DFT (r2SCAN) predicts that Sr$_2$InTaO$_6$ (I4/m) has a magnetic moment per atom of 0.0 μB per atom.
DFT (r2SCAN) predicts that Na2MnN (P4/nmm) has a magnetic moment per atom of 0.0 μB per atom.
r2SCAN+rVV10 predicts that La2TeI4 (C2/m) has a magnetic moment per atom of 0.0 μB per atom.
r2SCAN+U gives MgMn$_2$F$_6$ (P4$_2$/mnm) a magnetic moment per atom of 0.0 μB per atom.
DFT (r2SCAN) gives lithium metagallate (I4$_1$/amd) a magnetic moment per atom of 0.0 μB per atom.
DFT (r2SCAN) predicts that Cs$_3$Co$_2$H$_9$ (R3m) has a magnetic moment per atom of 0.0 μB per atom.
DFT (r2SCAN) predicts that Cu$_2$MnGeTe$_4$ (I-4) has a magnetic moment per atom of 0.0 μB per atom.
DFT (PBE) predicts that NbWB (Cmcm) has a magnetic moment per atom of 0.0 μB per atom.